Task: estimate the r²SCAN with semicore states result for a Ga atom (bonded to 6 O at 1.92 to 2.27 Å) in Ga-Zn-O in the amorphous phase (Ga:Zn at. ratio 1:1) (defect-free, quenched sample 7) (remark: such values missed their lab check; a learned potential made the glass).
Answer: ⁷¹Ga quadrupole coupling C_Q (eQV_zz/h) 14.2 MHz

Q: What does LAK on r²SCAN geometries give for a Ga atom (bonded to 4 O at 1.80 to 1.92 Å) (the higher in coupling of 2 such) in In-Ga-Zn oxide (amorphous, 1:2:1 metal atomic ratio) (defect-free, quenched sample 5) (remark: such values missed their lab check; a learned potential made the glass)?
A: The ⁷¹Ga quadrupole coupling C_Q (eQV_zz/h) is 22.6 MHz.

Task: estimate the r²SCAN result for a Ga atom (bonded to 4 O; 3.66 Å from the defect) at interstitial H (charge -1; as a hydroxyl; nearest metals Ga at 2.3 Å, Ga at 2.5 Å, Ga at 2.6 Å, Zn at 2.7 Å and Ga at 2.9 Å) in Ga-Zn-O in the amorphous phase (Ga:Zn at. ratio 5:1) (remark: such values missed their lab check; a learned potential made the glass; metals trap two of the electrons).
Answer: ⁷¹Ga quadrupole coupling C_Q (eQV_zz/h) -6.0 MHz and electric-field-gradient (EFG) asymmetry η 0.59

Task: estimate the r²SCAN result for a Ga atom (neighbours O at 1.81, 1.85, 1.98 and 2.30 Å; H at 1.66 Å; nearest metal In at 3.26 Å; 1.66 Å from the defect) at an O vacancy holding one H (charge -1; as H on metal; the missing O was bonded to 2 In, 1 Ga and 1 Zn; nearest metals Zn at 1.8 Å, Ga at 2.0 Å, In at 2.2 Å, In at 2.6 Å and In at 3.3 Å) in In-Ga-Zn oxide (amorphous, 3:2:1 metal atomic ratio) (remark: such values missed their lab check; a learned potential made the glass; it may ionize in a larger cell; metals trap two of the electrons, and in HSE06 such forms are almost never as stable as charge +1; includes a lasting rearrangement of the glass).
Answer: ⁷¹Ga quadrupole coupling C_Q (eQV_zz/h) -21.2 MHz and electric-field-gradient (EFG) asymmetry η 0.80